Computed values

1. CsLuC2O6 (C2/c), 5 GPa: MS2 computed band gap 4.99 eV
2. In2AlGaO6 (Cm): DFT-PBEsol formation energy -2.08 eV/atom
3. RuCo2NiSi8 (Cm): MACE-MPA-0 (machine-learned potential) volume 13.6 Å³/atom
4. rhombohedral BiFeO3 (R3c): DFT-PBE (remark: not the ground state) magnetic moment 0.76 μB/atom [experiment: BiFeO3 (perovskite): saturation moment per atom 0.01 μB (in a saturating field, 5 K, weak ferromagnetism of canted antiferromagnet, epitaxial film, SQUID magnetometry)]